Rb2K2ZrPo4 (Pbcn) by r2SCAN -> density ρ 4.57 g/cm3, ΔE vs. competing phases 1 meV atom⁻¹, cohesive energy 3.00 eV per atom
MgNi4S5 (P-6m2) by r2SCAN+rVV10 -> density ρ 4.79 g/cm3, ΔE vs. competing phases 16 meV atom⁻¹, cohesive energy 4.41 eV per atom
CuFeSi2N4 (Pc) by r2SCAN+rVV10 -> density ρ 4.75 g/cm3, ΔE vs. competing phases 93 meV atom⁻¹, cohesive energy 5.47 eV per atom
CuBe4O5 (P-4m2) by r2SCAN+U -> density ρ 3.94 g/cm3, ΔE vs. competing phases 22 meV atom⁻¹
Fe3(HPO4)(H2PO4)(OH)6·6H2O (P1) by r2SCAN+U+rVV10 -> density ρ 2.54 g/cm3, ΔE vs. competing phases 26 meV atom⁻¹
Rb2SrBeH6 (P1) by r2SCAN -> density ρ 2.78 g/cm3, ΔE vs. competing phases 42 meV atom⁻¹, cohesive energy 2.53 eV per atom
Mg4Mn3Ga3Ge2 (P-6m2) by r2SCAN -> density ρ 4.87 g/cm3, cohesive energy 2.76 eV per atom, DOS at EF 0.461 per eV per atom
CoGaB (P2_1/m) by r2SCAN -> density ρ 7.02 g/cm3, ΔE vs. competing phases 81 meV atom⁻¹, cohesive energy 4.72 eV per atom, DOS at EF 0.24 per eV per atom
Ta6Mn23 (Fm-3m) by r2SCAN -> density ρ 9.59 g/cm3, ΔE vs. competing phases 99 meV atom⁻¹, cohesive energy 4.16 eV per atom, DOS at EF 0.58 per eV per atom
Mo8O21 (Pc) by r2SCAN+U -> density ρ 4.41 g/cm3, ΔE vs. competing phases 82 meV atom⁻¹
MoGe (Pnma), spin-restricted by r2SCAN+rVV10 -> density ρ 8.76 g/cm3, cohesive energy 5.08 eV per atom, DOS at EF 0.219 per eV per atom
NiCu (P-6m2) by r2SCAN -> density ρ 9.31 g/cm3, ΔE vs. competing phases 56 meV atom⁻¹, cohesive energy 4.22 eV per atom, DOS at EF 0.58 per eV per atom
Sn2Ge (R-3m) by r2SCAN -> density ρ 7.00 g/cm3, ΔE vs. competing phases 240 meV atom⁻¹, cohesive energy 3.23 eV per atom, DOS at EF 0.43 per eV per atom
LiPtSb (P4_2/mmc) by r2SCAN -> density ρ 9.13 g/cm3, cohesive energy 3.98 eV per atom, DOS at EF 0.15 per eV per atom
La4Co3GeC3 (Pm-3n) by r2SCAN -> density ρ 6.62 g/cm3, ΔE vs. competing phases 68 meV atom⁻¹, cohesive energy 5.47 eV per atom, DOS at EF 0.56 per eV per atom
Fe21Al9O40 (C2) by r2SCAN+U -> density ρ 4.71 g/cm3, ΔE vs. competing phases 17 meV atom⁻¹
Tl2Hg3Te4 (Pmc2_1) by r2SCAN+rVV10 -> density ρ 8.69 g/cm3, ΔE vs. competing phases 41 meV atom⁻¹, cohesive energy 2.08 eV per atom
Zn5Co2O8 (R3m) by r2SCAN+U -> density ρ 5.67 g/cm3, ΔE vs. competing phases 127 meV atom⁻¹
ZrNbAl (P4/nmm) by r2SCAN -> density ρ 6.03 g/cm3, ΔE vs. competing phases 128 meV atom⁻¹, cohesive energy 5.50 eV per atom, DOS at EF 0.64 per eV per atom
MnGeTeO6 (P21/c) by r2SCAN+U+rVV10 -> density ρ 5.86 g/cm3, ΔE vs. competing phases 104 meV atom⁻¹, DOS at EF 0.05 per eV per atom
hexagonal Fe3Ge by r2SCAN -> density ρ 8.14 g/cm3, cohesive energy 4.51 eV per atom, DOS at EF 0.536 per eV per atom
Ho2Fe2Ge2C (C2/m) by r2SCAN -> density ρ 8.71 g/cm3, ΔE vs. competing phases -38 meV atom⁻¹, DOS at EF 0.28 per eV per atom
Si3As2Se3 (P-1) by r2SCAN+rVV10 -> density ρ 3.89 g/cm3, cohesive energy 3.83 eV per atom
Bi2Te3 (C2/m) by r2SCAN+rVV10 -> density ρ 7.67 g/cm3, ΔE vs. competing phases 66 meV atom⁻¹, cohesive energy 2.72 eV per atom; vs expt.: Bi2Te3 (R-3m): cohesive energy 2.34 eV per atom (heats of formation); Bi2Te3 (trigonal, R-3m): density 7.86 g/cm³